DFT results

Compound	Functional	Stretched Co-H bond length in the TS geometry (bond breaking) [Å]	Modulus of the imaginary harmonic frequency of the transition structure on a rigid slab [cm^-1]	Transition-state net Bader charge of the adsorbate [e]	E_ZPE(TS) − E_ZPE(IS) [eV]
loss of one H atom from adsorbed CoH(PF2)(PF3)2 to the Al/Co-terminated CoAl(110) surface, leaving Co(PF2)(PF3)2* and H*	rev-vdW-DF2	2.13	590	-1.47	-0.05